Computed values

With ωB97M-V//r2SCAN+rVV10, we obtain for the ligand transfer F* + BI3 → I* + BFI2, which hands I to a top Si atom (originally bonded to 3 O and 1 F) on α-cristobalite SiO2(101) with 4.9 F per nm² (1.63 nm² cell) (remark: r2SCAN+rVV10 missed its lab check on barriers) a ΔE‡ relative to the adsorbed state of 1.44 eV, a transition-state energy relative to the separated reactants of 0.98 eV, a reverse activation barrier relative to the adsorbed products of 1.53 eV and an overall activation barrier including product desorption (maximum energy increase from any state to a subsequent one) of 1.44 eV.